ScFeGa₃ intermetallic [Pm3̄m] | DFT-r2SCAN | ΔHf: -0.40 eV per atom